DFT (PBEsol) predicts that HfCoNi in Imma (superlattice, 1/1 stacking) has a net spin moment of 0.11 Bohr magnetons per atom.
WC predicts that FeCo2 in P-6m2 has a net spin moment of 1.84 Bohr magnetons per atom.
DFT (PBEsol) predicts that TiClF in P6_3/mmc (remark: doubtful) has a net spin moment of 0.28 Bohr magnetons per atom.
HSEsol gives an isolated sheet of FeI2 (iron(II) iodide) a net spin moment of 1.33 Bohr magnetons per atom.
DFT-LDA gives Cu2CoSn in Cmcm (remark: doubtful) a net spin moment of 0.07 Bohr magnetons per atom.
Measurements on MnP (Pnma) find a saturation moment per atom of 0.65 μB (single crystal, 0 K). DFT (r2SCAN) gives MnP (manganese phosphide) in Pnma a net spin moment of 0.75 Bohr magnetons per atom.
DFT (PBEsol) predicts that MgVAs2 in P6_3/mmc has a net spin moment of 0.19 Bohr magnetons per atom.
DFT (PBE) gives an isolated sheet of VTe2 (vanadium ditelluride) (two monolayers stacked with a 180° twist, tellurium over hollow sites) a net spin moment of 0.30 Bohr magnetons per atom.
DFT (r2SCAN) predicts that MnFeNi2 in I4/mmm has a net spin moment of 2.06 Bohr magnetons per atom.
WC predicts that CoNiPtCu3 in P3m1 (2 + 2 superlattice) has a net spin moment of 0.17 Bohr magnetons per atom.
revPBE predicts that PdFePtNi in Pmmm has a net spin moment of 1.16 Bohr magnetons per atom.
HSEsol predicts that an isolated sheet of CoBr2 (cobalt(II) bromide) (180°-twisted bilayer with Br directly above non-interfacial Br) has a net spin moment of 1.00 Bohr magnetons per atom.